ordered Ge0.4Si0.6 [C2/m], -1% biaxial strain parallel to (001) by r²SCAN => distance from Si to its farthest first-shell neighbor 2.389 Å, out-of-plane strain ε_⊥ for the (001) orientation 0.590 %
KLaZr2O6 [P4/mmm] by MACE-MPA-0 (machine-learned potential) => enthalpy of formation -3.30 eV/atom